Calculated properties

Co6PdPtSi8 (R3, no. 146) | SevenNet-0 (machine-learned potential) | shear modulus (VRH average) 61.50 GPa | Young's modulus E in the Hill approximation 167.1 GPa | single-crystal elastic constant C11 272.8 GPa | single-crystal elastic constant C12 157.3 GPa | single-crystal elastic constant C13 157.8 GPa | single-crystal elastic constant C33 284.1 GPa
PtNi2CuAl6 (P3m1) | PET-OMat-S (machine-learned potential) | shear modulus (VRH average) 74.53 GPa | Young's modulus E in the Hill approximation 187.1 GPa | single-crystal elastic constant C11 219.1 GPa | single-crystal elastic constant C12 85.41 GPa | single-crystal elastic constant C13 66.15 GPa | single-crystal elastic constant C33 274.0 GPa
AlBNAs (Cm, no. 8) | PET-MAD-S 1.6 (machine-learned potential) | shear modulus (VRH average) 33.69 GPa | Young's modulus E in the Hill approximation 89.59 GPa | Poisson's ratio (Hill) 0.330 | longitudinal sound velocity v_l (polycrystalline) 6.391 km/s | speed of sound (shear waves, polycrystal) 3.222 km/s | elastic Debye temperature θ_D 425.0 K
PtPdGe2 (Pmn21, no. 31) | MACE-MPA-0 (machine-learned potential) | shear modulus (VRH average) 42.98 GPa | Young's modulus E in the Hill approximation 116.0 GPa | Poisson's ratio (Hill) 0.350 | longitudinal sound velocity v_l (polycrystalline) 4.084 km/s | speed of sound (shear waves, polycrystal) 1.963 km/s | elastic Debye temperature θ_D 257.4 K
W3MoSi8 (Cmmm) | MACE-MPA-0 (machine-learned potential) | shear modulus (VRH average) 194.9 GPa | Young's modulus E in the Hill approximation 478.9 GPa | Poisson's ratio (Hill) 0.229 | longitudinal sound velocity v_l (polycrystalline) 7.878 km/s | speed of sound (shear waves, polycrystal) 4.673 km/s | elastic Debye temperature θ_D 646.7 K
ordered AlP0.5As0.25Sb0.25 (Cm, no. 8) | PET-OMAD-S+D3(BJ) (machine-learned potential) | shear modulus (VRH average) 33.45 GPa | Young's modulus E in the Hill approximation 87.03 GPa | Poisson's ratio (Hill) 0.301 | empirical-model Hv 5.050 GPa | longitudinal sound velocity v_l (polycrystalline) 5.874 km/s | speed of sound (shear waves, polycrystal) 3.134 km/s
ZrSnS4 (P2/m, no. 10) | PBE+D3(BJ) (remark: doubtful) | shear modulus (VRH average) 20.51 GPa | Young's modulus E in the Hill approximation 51.58 GPa | Poisson's ratio (Hill) 0.258
ordered Cd0.5Hg0.5Se (P-4m2, no. 115) | Stillinger-Weber (force field) | shear modulus (VRH average) 24.59 GPa | Young's modulus E in the Hill approximation 63.83 GPa | energy relative to the composition-weighted average of HgSe and CdSe in their F-43m forms 0.091 meV atom⁻¹ | Poisson's ratio (Hill) 0.298 | longitudinal sound velocity v_l (polycrystalline) 3.491 km/s | speed of sound (shear waves, polycrystal) 1.874 km/s